* BeSiSb2 (I-42d): PBEsol cell volume per atom 24 Å³/atom